Calculated properties

PBEsol run on Sn2Ge3SeTe4 in R3m (remark: without LO-TO splitting) finished: top zone-centre optical mode = 167 1/cm